{"formula": "bare W(110)", "case": "(cyclopentadienyl)tris(dimethylamido)hafnium adsorbed on a full inhibitor layer of 2,2,6,6-tetramethyl-3,5-heptanedione (enol) (bound by Hthd → C11H19O2* + ½ H2; 1.3 per nm²), less one molecule per cell,, 1.48 nm² cell", "xc": "r2SCAN+rVV10", "shortest distance from the molecule's N to the surface's W [Å]": 2.27, "shortest distance from the molecule's Hf to the surface's W [Å]": 3.01, "height of the precursor's Hf above the undisturbed layer's top heavy atom [Å]": -1.6, "net Bader charge of the adsorbed molecule [e]": -0.41}